Simulation summary

## Ge(100)(2×1) with 0.5 ML OH and 0.5 ML H paired on each dimer, with OH confined to one side of the row, B atom (in BCl2; bonded to 2 Cl, and to O of the surface) of reacted BCl3 (split into BCl2HO (with OH from the slab, with no bond to the surface) and Cl (on Ge)), adsorbed at a surface density of 0.78 × 10¹⁴ per cm²
HSE06 ΔSCF on r²SCAN+rVV10 geometries results
remark: not checked against measurements; other products may be lower; less sure, as electrons probably drifted into a level that the hole pulls down
B 1s CLS relative to B coordinated to 3 Cl in an isolated BCl₃ molecule: -2.53 eV